At the transition-state theory on optB88-vdW//r2SCAN+rVV10 level, the reaction RuO4 → RuO3* + O* at a full inhibitor layer of thiophene (bound by thiophene → C4H3S* + ½ H2; 3.9 per nm²), less one molecule per cell, on TiN (100), bare (1.78 nm² supercell, gas pressure 10 Pa) (remark: not checked against measurements; an unconfirmed saddle; its electronic state is in doubt; other bonds change too; with estimated vibrations) shows a lg of the reactive collision probability at the surface at 250 °C of 0.0.

At the transition-state theory on r2SCAN+rVV10 level, the reaction PhSH → SPh* + H* (by S-H scission; PhSH = benzenethiol) on bare Mo(110) (1.12 nm² cell, gas at 10 Pa) (remark: this method missed its lab check on sticking probabilities; an upper limit; no saddle was found) shows a lg of the reactive collision probability at the surface at 250 °C of 0.0.